DFT results

Calculations on monoclinic Cd1 Ga1 Li1 S3 in Cm with hybrid DFT (HSE06) yield a ΔE_f of -1.01 eV atom⁻¹.
Calculations on the (111) surface of monoclinic La1 N3 Ta1 in C2/m with DFT (r2SCAN) yield a surface formation energy of 1.11 J m⁻².
Calculations on the (010) surface of monoclinic Hf2 Se3 in Cc with DFT (r2SCAN) yield an E_vac − E_F of 4.30 eV.
Calculations on tetragonal Be1 Cu2 Ge1 Te4 in I-4 with r2SCAN with spin-orbit coupling yield an electronic band gap (r2SCAN meta-GGA, SOC included) of 0.00 eV.